With r²SCAN, we obtain for SrCaHfTiO₆ in F-43m a mean electron mass of 0.76 electron masses.